Computed values

CsBr2 (I4/mmm), (110) surface, 3.4 Å film by HISS+SOC -> calculated direct gap Eg,dir 3.769 eV
beryllium dihydride (I-42d, No. 122), (110) surface, 8.3 Å thin film by HSE06 -> calculated direct gap Eg,dir 5.700 eV
FrAuSe (Cmcm, No. 63) by TASK -> calculated direct gap Eg,dir 3.118 eV
CdPbO3 (R-3, No. 148) by r2SCAN -> calculated direct gap Eg,dir 0.307 eV